Calculated properties

Q: What does PET-OMat-S (machine-learned potential) give for Ni3In (space group P63/mmc) (-2.4% uniaxial strain along [1-100], other dimensions held) (remark: without LO-TO splitting)?
A: The highest-frequency Γ mode without LO–TO splitting is 273 cm^-1.

Q: What does MACE-MPA-0 (machine-learned potential) give for Pt3S4Se4 (space group R3) (remark: doubtful: the cell is unstable against strain in DFT)?
A: The shear modulus (VRH average) is 35.24 GPa, the E_VRH is 89.35 GPa, the Poisson's ratio (Voigt–Reuss–Hill average) is 0.268, the vL (polycrystal) is 3.757 km s⁻¹, the aggregate shear-wave velocity VS is 2.116 km s⁻¹ and the Debye temperature ΘD from the average sound velocity is 259.3 K.

Task: estimate the DFT-PBEsol result for CaScZn4 (space group Pmmm) ((001)-plane biaxial strain: +2%).
Answer: lowest optical phonon frequency at Γ (imaginary shown as negative) 84.97 cm^-1

Task: estimate the SevenNet-0 (machine-learned potential) result for InSb (space group Cmcm) (remark: doubtful).
Answer: lowest optical phonon frequency at Γ (imaginary shown as negative) 12.09 cm^-1

Q: What does DFT-HSE06 give for BrCl3Fr6H2 (space group Cm) (remark: doubtful)?
A: The harmonic mean of the directional hole effective masses is 6.982 m_e.

Task: estimate the DFT-PBEsol result for CaIn2O6Sn (space group R3) (pressurized to 3 GPa).
Answer: theoretical lowest direct band-gap energy E_dir 1.978 eV

Q: What does DFT-r2SCAN give for AgW4 (space group I4/mmm)?
A: The cell volume per atom is 16.2 Å³ per atom.

Q: What does vdW-DF2 give for Ba2Br2FH (space group P-4m2)?
A: The lowest optical phonon frequency at Γ (imaginary shown as negative) is 71.14 cm^-1.

Task: estimate the DD-PBE0 result for Ca2CdWO6 (space group I4/m) (at 6 GPa).
Answer: theoretical band gap 4.80 eV

Task: estimate the DFT-r2SCAN result for BGa3Sb4 (space group P-4m2) (remark: without LO-TO splitting).
Answer: highest-frequency Γ mode without LO–TO splitting 500 cm^-1

Q: What does DFT-HSE06 give for NVZr (space group P3m1) (remark: without LO-TO splitting)?
A: The highest-frequency Γ mode without LO–TO splitting is 535 cm^-1.

Q: What does DFT-r2SCAN give for Al3NbV2 (space group C2/m)?
A: The crystallographic density Dx is 5.101 g/cm³, the average nearest-neighbor distance is 2.667 angstrom, the a is 9.022 angstrom, the cell length b is 3.869 angstrom, the cell parameter along the c axis is 5.565 angstrom and the lattice parameter β (conventional cell) is 112.5 °.

Q: What does DFT-PBEsol give for Ca2Ge6PdPt (space group Amm2)?
A: The crystallographic density Dx is 6.947 g/cm³, the average nearest-neighbor distance is 2.606 angstrom, the a is 6.205 angstrom, the cell length b is 6.240 angstrom, the cell parameter along the c axis is 10.09 angstrom and the mean bond length at the Ca site for 17-fold coordination is 3.361 angstrom.

Q: What does SOGGA11 give for S3Se2TeTi3 (space group R3) (pressurized to 1.5 GPa)?
A: The DOS near EF (about ±0.2 eV) is 0.318 states/eV per atom.

Q: What does DFT-HSE06 give for NbPd (space group Pmma)?
A: The cell volume per atom is 16.0 Å³ per atom.

Q: What does DFT-PBEsol give for Al8Co3Ni (space group Pm-3m)?
A: The K0 is 124 GPa.

Task: estimate the HSE06+D3(BJ) result for Ca3S4Sb2Te2 (space group R-3m) (ε_biax = +1.5% in the (0001) plane, all other strains zero).
Answer: theoretical band gap 1.33 eV

Q: What does SevenNet-0 (machine-learned potential) give for HfZr2 (space group P6/mmm)?
A: The heat of formation is 0.04 eV per atom.

Task: estimate the rMS-RPBEl result for trigonal BaSi2 (space group P-3m1) ((0001)-plane biaxial strain: +1.5%).
Answer: DOS near EF (about ±0.2 eV) 0.279 states/eV per atom, avg. Fermi velocity vF 5.581 10⁵ m/s, elastic strain energy 4.656 meV atom⁻¹ and average in-plane normal stress (+ tensile, − compressive) 1.919 GPa

Q: What does DFT (LDA) give for AgBaZn2 (space group Fm-3m) (in the unit cell of BaMgZn2)?
A: The DOS near EF (about ±0.2 eV) is 0.890 states/eV per atom and the avg. Fermi velocity vF is 4.161 10⁵ m/s.

Task: estimate the r2SCANh result for Ca4SSe7Si2 (space group Pm).
Answer: theoretical band gap 3.45 eV

Q: What does DFT-r2SCAN give for MgMn2Se2Te (space group Imm2) (remark: not the ground state)?
A: The heat of formation is -0.95 eV per atom.

Task: estimate the DFT (LDA) result for Ag2CaMg2 (space group I4/mmm).
Answer: lowest optical phonon frequency at Γ (imaginary shown as negative) 88.29 cm^-1

Task: estimate the DFT (LDA) result for Bi2O2S (space group Pnnm) (+1% axial strain in the [001] direction) (remark: doubtful).
Answer: cell volume per atom 17.3 Å³ per atom